[HSE06] Ca3Y3AgTe8 in R-3m: calculated smallest valence-to-conduction band separation at the same k-point = 0.64 eV, calculated E_g (with SOC) = 0.46 eV, calculated lowest direct energy gap with spin–orbit effects = 0.64 eV
[HSE06] Tl3WI2Br6 in P-1, no. 2: calculated smallest valence-to-conduction band separation at the same k-point = 0.46 eV
[HSE06] Li2MgSnCl6 in R3, no. 146: calculated smallest valence-to-conduction band separation at the same k-point = 4.50 eV, calculated E_g (with SOC) = 4.41 eV, calculated lowest direct energy gap with spin–orbit effects = 4.44 eV
[HSE06] Y3AgSiS7 in P63, no. 173: calculated smallest valence-to-conduction band separation at the same k-point = 3.00 eV, calculated E_g (with SOC) = 2.78 eV
[HSE06] LiGdYbS3 in C2/m, no. 12: calculated smallest valence-to-conduction band separation at the same k-point = 0.64 eV
[HSE06] NaHgAuSe2 in Pccm, no. 49: calculated smallest valence-to-conduction band separation at the same k-point = 2.29 eV, calculated E_g (with SOC) = 1.97 eV, calculated lowest direct energy gap with spin–orbit effects = 2.26 eV
[HSE06] KInP in C2/m, no. 12: calculated smallest valence-to-conduction band separation at the same k-point = 1.55 eV, calculated E_g (with SOC) = 1.19 eV
[HSE06] SnWF5 in C2/c, no. 15: calculated smallest valence-to-conduction band separation at the same k-point = 2.86 eV
[HSE06] AgCu3S2 in Ibam, no. 72: calculated smallest valence-to-conduction band separation at the same k-point = 2.05 eV, calculated E_g (with SOC) = 1.72 eV
[r²SCAN+rVV10] Tl3CaPu2S6 in C2/m: calculated smallest valence-to-conduction band separation at the same k-point = 0.12 eV, calculated E_g (with SOC) = 0.00 eV
[HSE06] TbCrO4 in I4122, no. 98 (remark: 4f levels left out): calculated smallest valence-to-conduction band separation at the same k-point = 2.31 eV
[HSE06] RbHgNpTe3 in Cmcm, no. 63: calculated smallest valence-to-conduction band separation at the same k-point = 1.21 eV
[r²SCAN+U] Ra2CoB6O12 in R-3, no. 148: calculated smallest valence-to-conduction band separation at the same k-point = 3.92 eV, calculated E_g (with SOC) = 3.91 eV
[HSE06] FeGaSbO6 in C2/c, no. 15: calculated smallest valence-to-conduction band separation at the same k-point = 1.81 eV, calculated E_g (with SOC) = 1.62 eV
[HSE06] Fr3AmF8 in I4/mmm, no. 139: calculated smallest valence-to-conduction band separation at the same k-point = 2.35 eV
[HSE06] SnAs4S7 in P21/m: calculated smallest valence-to-conduction band separation at the same k-point = 0.76 eV, calculated E_g (with SOC) = 0.49 eV, calculated lowest direct energy gap with spin–orbit effects = 0.75 eV
[HSE06] Tl2US2Br4 in C2/m, no. 12: calculated smallest valence-to-conduction band separation at the same k-point = 2.57 eV, calculated E_g (with SOC) = 2.14 eV, calculated lowest direct energy gap with spin–orbit effects = 2.27 eV
[HSE06] C5H9LiO2 in P21/c: calculated smallest valence-to-conduction band separation at the same k-point = 7.08 eV, calculated E_g (with SOC) = 7.08 eV
[HSE06] Na5AlO4 in Pmmn, no. 59: calculated smallest valence-to-conduction band separation at the same k-point = 4.07 eV, calculated E_g (with SOC) = 4.07 eV
[HSE06] K2NaBiBr6 in P21/c, no. 14: calculated smallest valence-to-conduction band separation at the same k-point = 4.32 eV, calculated E_g (with SOC) = 3.28 eV, calculated lowest direct energy gap with spin–orbit effects = 3.30 eV
[HSE06] Ce(IO3)2F2 in Pna21, no. 33: calculated smallest valence-to-conduction band separation at the same k-point = 2.83 eV, calculated E_g (with SOC) = 2.68 eV, calculated lowest direct energy gap with spin–orbit effects = 2.68 eV
[HSE06] CoV3Sb2(PO4)6 in P1, no. 1: calculated smallest valence-to-conduction band separation at the same k-point = 1.51 eV, calculated E_g (with SOC) = 1.48 eV
[HSE06] AmMo(PO4)2 in C2/m: calculated smallest valence-to-conduction band separation at the same k-point = 1.92 eV
[r²SCAN] CeAg2UO2Te2 in P4mm, no. 99: calculated smallest valence-to-conduction band separation at the same k-point = 0.33 eV, calculated E_g (with SOC) = 0.00 eV